DFT results

r2SCAN gives tetragonal NdNi2Ge2 [No. 139] a bare Drude plasma energy of 4.81 eV, a minimum unscreened plasma energy over polarizations of 4.38 eV, a lowest plasmon energy of 15.72 eV, a solar absorptivity of the opaque material of 47 %, a luminous transmittance of a 10 nm thick film of 40 % and a width of the photon-energy range with hyperbolic dispersion of 0.00 eV.